Calculations on the band of the bend of OH bonded to Ge (one mode per cell) at the reacting site before the step Ge-O-H* + Hf(NMe2)4 → Ge-O-Hf(NMe2)3* + HNMe2 (earlier: GeCl4 binds at O-H and loses Cl as HCl, then H2O replaces the grafted group's Cl with OH, releasing HCl (three times)) on SiO2(101) (α-cristobalite, 4.9 single silanols/nm²) (lateral cell size 1.6 nm²) with rev-vdW-DF2 (remark: such values missed their lab check in r2SCAN+rVV10) yield a harmonic frequency of 1274 cm^-1.
With HSE06 ΔSCF on r²SCAN+rVV10 geometries, we obtain for an O atom (bonded to C and Si, and to Si of the surface; O-C 1.45 Å, O-Si 1.99 Å, O-surface Si 1.65 Å) of intact adsorbed Si(OEt)4 on bare (0001)-oriented β-Si3N4 surface (areal coverage of 0.67 per square nanometer) (remark: its lab check passed, but had no case like this; the surface is metastable, as it has a lower form; partly dissociated, with a bond stretched by over 18%) an O 1s binding energy (referenced to the vacuum level of the adsorbate-free surface, calibrated to one measured line) of 538.52 eV.
Calculations on SiHOC(CH3)(CHC(CH3)(O))(a) → acac(a) + SiH(a) on CoSi2 (110) with Co/Si termination (acac: acetylacetonate) with r²SCAN+rVV10//rev-vdW-DF2 (remark: not checked against measurements) yield a ΔE_rxn (species adsorbed separately) of -0.33 eV.
With LAK on r²SCAN geometries, we obtain for a Zn atom (bonded to 3 O at 1.83 to 1.94 Å) in amorphous Ga-Zn oxide (Ga:Zn = 1:2) (defect-free, quenched sample 4) (remark: such values missed their lab check; a learned potential made the glass) a ⁶⁷Zn C_Q of 54.1 MHz.